Computed values

## CH3-functionalized a-SiO2 with 4.1 Si-CH3 sites per nm², C atom (bonded to 3 H and C; C-C 1.51 Å) of intact adsorbed AlMe2(OiPr), coverage 0.69 per nm²
r²SCAN ΔSCF on r²SCAN+rVV10 geometries results
remark: its lab check passed, but had no case like this; one small patch, and a learned potential made the glass
C 1s core-level binding energy (CLBE, from the surface's pre-adsorption vacuum level, aligned to one measured peak): 290.18 eV

## adsorbate-free Ru(0001), C atom (in CH3; bonded to 3 H, and to 3 Ru of the surface) of reacted AlHMe2 (split into CH4Al (on Ru) and CH3 (on Ru)), coverage 0.99 per nm²
r²SCAN ΔSCF on r²SCAN+rVV10 geometries results
remark: its lab check passed, but had no case like this; other products may be lower
C 1s binding energy (referenced to the Fermi level, calibrated to one measured line): 284.08 eV